First-principles data

| Formula | Symmetry | System | Method | Result |
|---|---|---|---|---|
| InLiSb | P-3m1 | - | r2SCAN | volume per atom 28 Å³ per atom |
| PtLaSi | I4_1md | -1% equibiaxial strain in (001) | PBEsol | mean density of states in a window of roughly ±0.2 eV centred on EF 0.638 states/eV per atom; strain energy per atom 2.122 meV/atom; average in-plane stress (σxx + σyy)/2 (tensile > 0) -1.546 GPa |